Simulation summary

Within CCSD(T)//PBE0-D3(BJ), the gas-phase reaction Al(CH3CH(CH2)CH3)2(acac) → AlH(CH3CH(CH2)CH3)(acac) + CH3C(CH2)CH3 (acac: acetylacetonate) (remark: the same calculation in ωB97M-V missed its lab check on main-group barriers) is found to have an activation enthalpy at 298 K (one step) of 205.1 kJ/mol.
the gas-phase reaction Ti(tBu)(NMe2)3 → TiH(NMe2)3 + Me2C=CH2 was studied in r²SCAN-D4//PBE0-D3(BJ) (remark: not checked against measurements), where its activation enthalpy at 298 K (one step) equals 143.7 kJ/mol.